Calculated properties

Crystal & System & Method & Remark & Result \\
\hline
methylated a-SiO2 representing SiOCH, with surface densities of 2.8 nm⁻² for Si-CH3 and 1.4 nm⁻² for OH & reaction O-H* + AsH3 → O-AsH2* + H2, 1.45 nm² cell, gas at 10 Pa & transition-state theory on rev-vdW-DF2//r²SCAN+rVV10 & not checked against measurements; one patch of a glass that a learned potential made; the slab may have a lower form & log10 of the rate constant of desorption of the gaseous product in s⁻¹ (250 °C) 12.5 \\
amorphous Si3N4 with 4.3 NH2 and 4.3 NH per nm² & reaction [C4H10O3Si]H* + Ru(EtCp)2 → [C4H10O3Si]Ru(EtCp)* + EtCpH (Ru(EtCp)2 = bis(ethylcyclopentadienyl)ruthenium) at a full inhibitor layer of butyltrihydroxysilane (bound by Si(nBu)(OH)3 + NH2* → SiC4H11O3* + NH3; 3.4 per nm²), less one molecule per cell,, 1.16 nm² cell, gas at 10 Pa & transition-state theory on r²SCAN+rVV10 & not checked against measurements; its edge-sharing tetrahedra may be unusually reactive; one patch of a glass that a learned potential made; the reference layer relaxed to a lower form; the slab has a lower form; with estimated vibrations & log10 of the rate constant of desorption of the gaseous product in s⁻¹ (250 °C) 1.2; log10 of the forward rate per site in s⁻¹, ignoring the reverse reaction (250 °C) -10.8 \\